Within r2SCAN meta-GGA, a dilute Hf solute in TiTa3C4 (space group Pm-3m) is found to have a heat of solution of Hf of -2.20 eV, a heat of solution of Hf at saturation of 0.12 eV and a change of volume by one atom of Hf of 4.0 Å³. Hf at infinite dilution in Ir4Fe (space group I4/m) was studied in r2SCAN meta-GGA, where its heat of solution of Hf equals -2.23 eV, its heat of solution of Hf at saturation equals 1.07 eV and its change of volume by one atom of Hf equals 7.2 Å³. Within r2SCAN meta-GGA, Hf at infinite dilution in Ti4CN3 (space group Pm-3m) is found to have a heat of solution of Hf of -1.98 eV, a heat of solution of Hf at saturation of 0.28 eV and a change of volume by one atom of Hf of 5.0 Å³. Within r2SCAN meta-GGA, Hf at infinite dilution in rocksalt ZrC is found to have a heat of solution of Hf of -2.15 eV, a heat of solution of Hf at saturation of 0.03 eV and a change of volume by one atom of Hf of -1.2 Å³.